Task: estimate the hybrid DFT (HSE06) result for Al2In3P2As3 (space group R3m) (-0.5% biaxial strain in the (0001) plane).
Answer: min. optical phonon freq. at Γ (imag. as negative) 38.30 1/cm

Q: What does DFT-LDA give for TiWS2Te2 (space group P-6m2)?
A: The min. optical phonon freq. at Γ (imag. as negative) is 34.50 1/cm.

Task: estimate the PET-OMat-S (machine-learned potential) result for HgPdZr4 (space group P4/mmm).
Answer: min. optical phonon freq. at Γ (imag. as negative) 65.44 1/cm

Q: What does LDA+U give for Sn2TiO6 (space group P-31m) (on the lattice of ZrSn2O6)?
A: The min. optical phonon freq. at Γ (imag. as negative) is 77.54 1/cm.

Task: estimate the DFT (PBEsol) result for Li3FrS2 (space group P-3m1) (+2% biaxial strain in the (10-10) plane, other dimensions held).
Answer: min. optical phonon freq. at Γ (imag. as negative) -54.86 1/cm, ⟨ε∞⟩ 2.995 and polarization-averaged long-wavelength refractive index 1.731

Task: estimate the DFT (PBEsol) result for SnPt2Ti2Si (space group P-4m2).
Answer: min. optical phonon freq. at Γ (imag. as negative) 103.5 1/cm

Q: What does hybrid DFT (HSE06) give for FeV2NbTi2 (space group C2/m) (-4.5% biaxial strain in the (100) plane, other dimensions held)?
A: The min. optical phonon freq. at Γ (imag. as negative) is 139.7 1/cm.

Task: estimate the DFT (r2SCAN) result for RhAsS (space group Pca21).
Answer: min. optical phonon freq. at Γ (imag. as negative) 145.8 1/cm, average κL at room temperature 28.37 W/(m K) and Tr(κL)/3 at room temperature with zero isotopic mass variance 28.45 W/(m K)

Task: estimate the DFT (PBEsol) result for In4LaCa (space group Imm2) (-1% uniaxial strain along [100]).
Answer: min. optical phonon freq. at Γ (imag. as negative) 35.53 1/cm

Task: estimate the DFT (PBEsol) result for ZnMgSeTe (space group R3m).
Answer: min. optical phonon freq. at Γ (imag. as negative) 47.02 1/cm, ⟨ε∞⟩ 6.652, average κL at room temperature 11.32 W/(m K), in-plane (⊥ c) lattice thermal conductivity at room temperature 12.57 W/(m K), Tr(κL)/3 at room temperature with zero isotopic mass variance 11.72 W/(m K) and polarization-averaged long-wavelength refractive index 2.579

Q: What does SevenNet-0 (machine-learned potential) give for SnSrO3 (space group Cmcm)?
A: The min. optical phonon freq. at Γ (imag. as negative) is 87.33 1/cm.

Q: What does hybrid DFT (HSE06) give for GaZnAuTi (space group Pmmm)?
A: The min. optical phonon freq. at Γ (imag. as negative) is 91.85 1/cm.

Q: What does HSE06+D3(BJ) give for WSCl4 (space group P-1) (at 0.5 GPa)?
A: The min. optical phonon freq. at Γ (imag. as negative) is 48.52 1/cm.

Q: What does SevenNet-l3i5 (machine-learned potential) give for SnHgCl6 (space group R-3)?
A: The min. optical phonon freq. at Γ (imag. as negative) is 45.30 1/cm.

Q: What does DFT (PBEsol) give for Al6WMoTi4 (space group C2/m) (-0.8% uniaxial strain along [010])?
A: The min. optical phonon freq. at Γ (imag. as negative) is 119.4 1/cm.

Q: What does PET-OMAD-S (machine-learned potential) give for TaGaO4 (space group Cmmm)?
A: The min. optical phonon freq. at Γ (imag. as negative) is 89.80 1/cm.

Q: What does rVV10 give for Zr4P2Se3S (space group Pm) (-2.25% uniaxial strain along [100], other dimensions held)?
A: The min. optical phonon freq. at Γ (imag. as negative) is 87.16 1/cm.

Q: What does PET-OMat-S (machine-learned potential) give for Hf5W (space group P4/mmm)?
A: The min. optical phonon freq. at Γ (imag. as negative) is 51.66 1/cm.

Q: What does MACE-MPA-0 (machine-learned potential) give for Cu3TaTi4 (space group P4/mmm)?
A: The min. optical phonon freq. at Γ (imag. as negative) is 56.07 1/cm.

Task: estimate the HISS result for PtIrNiMn (space group Pmmm) (on the lattice of VNiIrPt) (remark: doubtful).
Answer: min. optical phonon freq. at Γ (imag. as negative) 122.2 1/cm

Task: estimate the DFT (PBEsol) result for CaTi2Ir2 (space group I4/mmm) (at 5 GPa).
Answer: min. optical phonon freq. at Γ (imag. as negative) 111.9 1/cm

Q: What does hybrid DFT (HSE06) give for LiAu3Y4 (space group P4/mmm) (-2.4% biaxial strain in the (001) plane)?
A: The min. optical phonon freq. at Γ (imag. as negative) is 40.88 1/cm.

Task: estimate the PET-OMAD-S (machine-learned potential) result for Al2BaS2Se2 (space group Cccm).
Answer: min. optical phonon freq. at Γ (imag. as negative) 33.75 1/cm, average κL at room temperature 1.897 W/(m K) and Tr(κL)/3 at room temperature with zero isotopic mass variance 1.916 W/(m K)

Task: estimate the hybrid DFT (HSE06) result for AlHf2C (space group R-3m).
Answer: min. optical phonon freq. at Γ (imag. as negative) 135.7 1/cm